Relaxed structures from a DFT study of these cases:
- cleavage on the (001) plane of TiO2 (I41/amd); anatase structure
- the (001) surface of TiO2 (I41/amd); anatase structure, cut between atomic planes 1.58 Å apart, with O outermost on both sides

They can include metastable forms, forms that only their symmetry keeps from distorting, and reference structures, such as a clean host or a free molecule. Many lattices were held, and may come from another functional. Learned potentials proposed many of the starting structures, and made any amorphous part.

The crystal (TiO2), relaxed in r2SCAN with the lattice free:
{"group": "I4_1/amd", "origin": 2, "cell": {"a": 3.777, "c": 9.583}, "sites": [["O", "8e", 0, 0.25, 0.1678], ["Ti", "4b", 0, 0.25, 0.375]]}

A slab (16 O and 8 Ti atoms), relaxed in r2SCAN with the first 6 atoms held:
24
Lattice="3.7772 0 0 0 3.7772 0 0 0 30.1" pbc="T T F"
O 0 0 13.437
Ti 1.889 0 13.847
O 1.889 1.889 14.257
O 1.889 0 15.833
Ti 1.889 1.889 16.243
O 0 1.889 16.653
O 1.889 0 6.239
Ti 1.889 1.889 6.721
O 0 1.889 7.092
O 1.889 1.889 8.64
Ti 0 1.889 9.049
O 0 0 9.467
O 0 1.889 11.039
Ti 0 0 11.45
O 1.889 0 11.859
O 1.889 1.889 18.23
Ti 0 1.889 18.64
O 0 0 19.05
O 0 1.889 20.623
Ti 0 0 21.041
O 1.889 0 21.45
O 0 0 22.998
Ti 1.889 0 23.369
O 1.889 1.889 23.851

A slab (16 O and 8 Ti atoms), relaxed in r2SCAN with the first 6 atoms held:
24
Lattice="3.7772 0 0 0 3.7772 0 0 0 30.1" pbc="T T F"
O 3.776 0.001 13.438
Ti 1.887 0.001 13.848
O 1.887 1.889 14.257
O 1.887 0.001 15.833
Ti 1.887 1.889 16.243
O 3.776 1.889 16.653
O 1.887 3.582 6.16
Ti 1.887 1.939 6.723
O 3.776 1.705 7.089
O 1.887 1.995 8.647
Ti 3.776 1.861 9.046
O 3.776 0.012 9.466
O 3.776 1.891 11.039
Ti 3.776 0.001 11.451
O 1.887 0.002 11.861
O 1.887 1.888 18.23
Ti 3.776 1.889 18.639
O 3.776 3.776 19.052
O 3.776 1.878 20.624
Ti 3.776 0.029 21.045
O 1.887 3.672 21.444
O 3.776 0.185 23.001
Ti 1.887 3.728 23.368
O 1.887 2.085 23.931

A slab (64 O and 32 Ti atoms), relaxed in r2SCAN with the first 24 atoms held:
96
Lattice="7.5544 0 0 0 7.5544 0 0 0 30.1" pbc="T T F"
O 0 0 13.437
O 3.777 0 13.437
O 0 3.778 13.437
O 3.777 3.778 13.437
Ti 1.888 0 13.847
Ti 5.666 0 13.847
Ti 1.888 3.778 13.847
Ti 5.666 3.778 13.847
O 1.888 1.889 14.257
O 5.666 1.889 14.257
O 1.888 5.666 14.257
O 5.666 5.666 14.257
O 1.888 0 15.833
O 5.666 0 15.833
O 1.888 3.778 15.833
O 5.666 3.778 15.833
Ti 1.888 1.889 16.243
Ti 5.666 1.889 16.243
Ti 1.888 5.666 16.243
Ti 5.666 5.666 16.243
O 0 1.889 16.653
O 3.777 1.889 16.653
O 0 5.666 16.653
O 3.777 5.666 16.653
O 1.888 3.583 6.158
O 5.666 3.583 6.158
O 1.888 7.36 6.158
O 5.666 7.36 6.158
Ti 1.888 1.94 6.722
Ti 5.666 1.94 6.722
Ti 1.888 5.717 6.722
Ti 5.666 5.717 6.722
O 0 1.705 7.087
O 3.777 1.705 7.087
O 0 5.482 7.087
O 3.777 5.482 7.087
O 1.888 1.993 8.646
O 5.666 1.993 8.646
O 1.888 5.77 8.646
O 5.666 5.77 8.646
Ti 0 1.857 9.044
Ti 3.777 1.857 9.044
Ti 0 5.635 9.044
Ti 3.777 5.635 9.044
O 0 0.01 9.466
O 3.777 0.01 9.466
O 0 3.787 9.466
O 3.777 3.787 9.466
O 0 1.891 11.037
O 3.777 1.891 11.037
O 0 5.668 11.037
O 3.777 5.668 11.037
Ti 0 0 11.45
Ti 3.777 0 11.45
Ti 0 3.777 11.45
Ti 3.777 3.777 11.45
O 1.888 0.003 11.86
O 5.666 0.003 11.86
O 1.888 3.78 11.86
O 5.666 3.78 11.86
O 1.888 1.886 18.23
O 5.666 1.886 18.23
O 1.888 5.664 18.23
O 5.666 5.664 18.23
Ti 0 1.889 18.64
Ti 3.777 1.889 18.64
Ti 0 5.666 18.64
Ti 3.777 5.666 18.64
O 0 3.776 19.053
O 3.777 3.776 19.053
O 0 7.553 19.053
O 3.777 7.553 19.053
O 0 1.879 20.624
O 3.777 1.879 20.624
O 0 5.656 20.624
O 3.777 5.656 20.624
Ti 0 0.032 21.046
Ti 3.777 0.032 21.046
Ti 0 3.809 21.046
Ti 3.777 3.809 21.046
O 1.888 3.673 21.444
O 5.666 3.673 21.444
O 1.888 7.45 21.444
O 5.666 7.45 21.444
O 0 0.184 23.003
O 3.777 0.184 23.003
O 0 3.961 23.003
O 3.777 3.961 23.003
Ti 1.888 3.726 23.368
Ti 5.666 3.726 23.368
Ti 1.888 7.503 23.368
Ti 5.666 7.503 23.368
O 1.888 2.083 23.932
O 5.666 2.083 23.932
O 1.888 5.86 23.932
O 5.666 5.86 23.932
